{"compound": "Ti2Mo2CN", "space_group": "Imm2", "method": "r2SCAN", "electronic density of states near the Fermi level (within about 0.2 eV) [states/eV per atom]": 0.782}
{"compound": "MoPI", "space_group": "P63mc", "system": "sheet, 3 layers", "method": "r2SCAN", "electronic density of states near the Fermi level (within about 0.2 eV) [states/eV per atom]": 0.394}